Computed values

crystal, case, theory, remark, quadrupole coupling C_Q of ¹⁷O [MHz]
am-InGaZnO4, "O atom (bonded to 1 In, 1 Ga and 1 Zn; 3.04 Å from the defect) at an O vacancy (charge 0; the missing O was bonded to 1 In, 1 Ga and 1 Zn; nearest metals Ga at 1.7 Å, Zn at 1.8 Å, In at 2.4 Å, Zn at 3.2 Å and In at 3.4 Å)", LAK on r2SCAN geometries, "such values missed their lab check; a learned potential made the glass; the sign means little, as η is near 1", -5.04